According to r²SCAN, Sn₂CGe(1 0 0) (Pmn2₁) (5.8 Å film) has a DOS within ~0.2 eV of EF of 0.616 states/eV per atom. According to PBE, ordered W₀.₅Mo₀.₅GeSi(0 1 0) (Amm2) (7.0 Å film) has a surface energy per unit area of 1.89 J/m^2.